DFT results

With DFT-HSE06, we obtain for orthorhombic La4BiTeS2 in Imma, #74 a theoretical E_gap of 0.00 eV.